DFT results

1. TiNbAl6 (Cmmm), -1.5% uniaxial strain along [100]: DFT (r2SCAN) calculated band gap 0.0 eV
2. zinc-blende GeC (F-43m): HSEsol calculated band gap 2.3 eV